[r²SCAN+rVV10] fluorinated bixbyite Y2O3(111) with 3.1 F/nm², top Y atom (originally bonded to 3 O and 3 F) carrying 2 I (the surface has 2 F fewer), 1.94 nm² slab cell (remark: a state may be metastable): atomic charge of Y from Bader analysis = 2.14 e, total Bader charge on the ligands = -1.45 e, outward displacement Δz of the yttrium atom = 0.04 Å, d_min(Y–surface) = 2.16 Å, number of surface atoms still bonded to the Y atom = 4